With r2SCAN, we obtain for the (110) surface of LiMg2RhF8 (P-421m) a surface energy of 0.83 J/m². With HSE06, we obtain for Cs2Na2SnSi11As8P4 (Pm) a calculated band gap of 2.07 eV. With r2SCAN, we obtain for a (010)-oriented orthorhombic Pb3ZrTi2O9 surface (Pmm2, no. 25) a surface energy of 0.82 J/m². With r2SCAN+rVV10, we obtain for the (010) surface of Ga2Te2S (Cc) a surface energy of 0.44 J/m². Calculations on tetragonal ZnBeSe2 (I-42d, no. 122) with HSE06 yield a calculated least direct gap of 3.60 eV, a calculated band gap with spin-orbit coupling of 3.46 eV, a density of 4.86 g/cm³ and an energy above competing phases of 13 meV/atom. Calculations on a (110)-oriented tetragonal KAuO surface (I4/mmm, no. 139) with r2SCAN yield a surface energy of 0.27 J/m². With r2SCAN, we obtain for interstitial He in Sc6WN8 (Fm-3m) (remark: in a cell of 15 atoms) a binding energy of one added He atom of -0.60 eV and a volume that one added He atom takes up of 1.9 Å³. Calculations on a (130)-oriented monoclinic Ga2TiO5 surface (P21/c, no. 14) with r2SCAN yield a surface energy of 0.98 J/m². Calculations on tetragonal YZrN2 (P4/nmm, no. 129) with r2SCAN, harmonic yield a lowest optical phonon at Γ (negative if imaginary) by r2SCAN of 137 cm⁻¹, a highest phonon at Γ without the LO shift by r2SCAN of 511 cm⁻¹, a lowest phonon among the waves that double the cell (negative if imaginary) by r2SCAN of 77 cm⁻¹, a most imaginary phonon (negative, or 0 if there is none) by r2SCAN of 0 cm⁻¹, a top of the phonon spectrum by r2SCAN of 584 cm⁻¹ and a mean phonon frequency by r2SCAN of 313 cm⁻¹. With r2SCAN+D4, we obtain for rhombohedral Zr2N3H2 (R-3m, no. 166) a formation energy of -1.27 eV per atom. Calculations on trigonal VBO4 (P3121, no. 152) with r2SCAN yield a magnetic moment of 0.00 μB per atom. With HSE06, we obtain for tetragonal Hf2ZrO6 (P42/mnm, no. 136) a magnetic moment of 0.00 μB per atom. With r2SCAN, we obtain for trigonal Y4O5Te (P-3m1, no. 164) a density of 5.82 g/cm³, an energy above competing phases of 98 meV/atom and a cohesive energy of 6.76 eV/atom. Calculations on the (210) surface of Lu2Ge2O7 (Pnma) with r2SCAN yield a surface energy of 1.11 J/m². With HSE06, we obtain for monoclinic Ba16W7PoO40 (Cm, no. 8) a magnetic moment of 0.00 μB per atom. With a fit to the RPA's screening (on r2SCAN's bands), we obtain for NaSi2N3 (Cmc21) an inverse range of the screening of 1.41 Å⁻¹. With a learned potential, on a structure that the potential relaxed and DFT didn't, we obtain for tetragonal Mg4Au5Hg2 (I4/mmm, no. 139) a volume by a learned potential, on a structure that it relaxed and DFT didn't of 17.71 Å³ per atom, a formation energy by a learned potential, on a structure that it relaxed and DFT didn't of -0.393 eV per atom and an energy above rivals by a learned potential, on a structure that it relaxed and DFT didn't of 18 meV per atom. Calculations on monoclinic BaPbO2 (C2/c, no. 15) with r2SCAN+rVV10 yield a volume of 19.5 Å³ per atom. With r2SCANh, we obtain for orthorhombic LaNb2O6 (Pmma, no. 51) a formation energy of -3.19 eV per atom. With r2SCAN, we obtain for orthorhombic Sc3As2 (Pnma, no. 62) a formation energy of -1.32 eV per atom. With r2SCAN, we obtain for cubic Ti12(PO4)N12 (I-43m, no. 217) a volume of 10.1 Å³ per atom. With r2SCAN, we obtain for tetragonal Gd2YAl3Si2O10N2 (I41/a, no. 88) (remark: the magnetic order is undecided) a largest atomic moment of 6.86 μB, a magnetisation of 0.00 T and a lead of parallel spins over the best other order of 0.0 meV per magnetic atom. Calculations on a (0001)-oriented rhombohedral CsTl2Bi2Ta3O12 surface (R-3m, no. 166) with r2SCAN yield an ionization energy of 4.42 eV. With r2SCAN, we obtain for orthorhombic BaGe4O9 (Pca21, no. 29) a depth of the self-trapped hole's level of 2.56 eV and a hole self-trapping energy of 1.06 eV.